PET-OMat-S (machine-learned potential) predicts that Pd5LaP (P4/mmm, No. 123) has a bulk modulus B of 120 GPa.